Calculated properties

Q: What does r²SCAN+rVV10 give for Fe replacing Si (site 1 of 2) in two-layer pseudowollastonite (CaSiO3) [C2/c, #15] (1 in every 6 substituted)?
A: The calculated HOMO-LUMO gap is 1.376 eV.

Q: What does MS0 give for a neutral Ta vacancy defect (next to 4 Mo and 4 Ta) in Ta3Mo [Fm-3m, #225] (supercell of 32 atoms)?
A: The average DOS within approximately ±0.4 eV of the Fermi level is 0.977 states/eV per atom.

Task: estimate the PBEsol result for Sn replacing Ti in Ti2In5 [P4/mbm, #127] (1 in every 8 substituted).
Answer: average DOS within approximately ±0.4 eV of the Fermi level 0.632 states/eV per atom

Task: estimate the vdW-DF2 result for Ta replacing Ba in Ba2LaRuO6 [R-3, #148] (1 in every 6 substituted).
Answer: total spin moment per cell 6 Bohr magnetons and maximum site-projected spin moment 1.532 Bohr magnetons

Q: What does PBEsol give for Cd replacing Bi (site 2 of 2) in Sr2Bi2O5 [Pnma, #62] (1 in every 8 substituted) (remark: doubtful: the moment doesn't fit the electron count, so bands are partly filled on this k-mesh)?
A: The total spin moment per cell is 0.889 Bohr magnetons and the maximum site-projected spin moment is 0.289 Bohr magnetons.

Task: estimate the HISS result for W4Mo [I4/m, #87].
Answer: average DOS within approximately ±0.2 eV of the Fermi level 0.291 states/eV per atom

Task: estimate the r2SCAN result for Ca4Pd4AsP3 [Fmm2, #42].
Answer: P–neighbour distance averaged over the 3 closest atoms 2.349 Å

Task: estimate the TM result for a neutral Zr interstitial in ZrGaAl2 [P4/mmm, #123] (32-atom host supercell, chemical potentials taken from the elemental phases) (remark: doubtful: it includes the strain energy of another functional's geometry).
Answer: E_f 2.05 eV

Task: estimate the PET-OMat-S (machine-learned potential) result for In2GaB7N10 [P1, #1].
Answer: bulk modulus B0 254 GPa

Task: estimate the PBEsol result for Ti2Al3 [P4/m, #83].
Answer: average DOS within approximately ±0.2 eV of the Fermi level 0.616 states/eV per atom, G_Hill 83.01 GPa, Young's modulus E in the Hill approximation 201.2 GPa, C11 211.2 GPa, C12 62.98 GPa and C13 79.02 GPa

Q: What does HSE06 give for the (110) surface of V2RhPd2 [I4/mmm] (3.8 Å film) (remark: doubtful: it includes the strain energy of another functional's geometry)?
A: The specific surface energy is 2.08 J m⁻².

Q: What does HSE06 give for Co6Fe3Al2In [Immm, #71]?
A: The net spin moment is 1.47 μ_B/atom.

Q: What does r2SCAN give for CoCuAl4 [P3m1, #156]?
A: The cell parameter a is 2.758 Å and the cell length c is 12.55 Å.

Task: estimate the HSE06+D3(BJ) result for a sheet of Hf2SiAsTe2 [P-4m2] (2 layers).
Answer: calculated electronic band gap 0.00 eV

Q: What does EV93 give for a 2D sheet of SnGeS2Se2 [P2_1/m, #11] (3L) (remark: doubtful)?
A: The EA is 5.18 eV.

Task: estimate the r2SCAN result for Cr2Rh9Co [P4/mmm].
Answer: average DOS within approximately ±0.4 eV of the Fermi level 1.088 states/eV per atom, spin polarization near the Fermi level 17.14 % and maximum site-projected spin moment 2.564 Bohr magnetons

Task: estimate the PET-OMAD-S (machine-learned potential) result for ZrNb3Al2C2 [P3m1].
Answer: lowest ω_opt(Γ) (< 0 if imaginary) 76.45 1/cm

Task: estimate the HSE06 result for PdNi5Se8 [F-43m, #216] (remark: doubtful: it includes the strain energy of another functional's geometry).
Answer: heat of formation -0.34 eV atom⁻¹

Q: What does r²SCAN+rVV10 give for La4N2O3 [C2/m, #12]?
A: The CBM effective mass is 1.00 m0.

Q: What does PBEsol give for a ScHf2Zr3N6(010) slab [C2/m, #12] (t_film = 4.8 Å)?
A: The average DOS within approximately ±0.2 eV of the Fermi level is 0.549 states/eV per atom.

Task: estimate the r²SCAN+D4+SOC result for a sheet of LuH2Br [R-3m] (2 layers).
Answer: energy of cleavage 0.20 J m⁻²

Task: estimate the HISS result for the (110) surface of Sc2ZnGa [Fm-3m] (9.3 Å film).
Answer: workfunction 3.95 eV

Task: estimate the r²SCAN+rVV10 result for a neutral Co vacancy defect in CoPtNi3Al3 [P4mm, #99] (32-atom host supercell, chemical potentials taken from the elemental phases).
Answer: E_f 1.21 eV

Q: What does PBEsol give for HfZr2Rh3 [Immm, #71]?
A: The lowest ω_opt(Γ) (< 0 if imaginary) is 96.93 1/cm.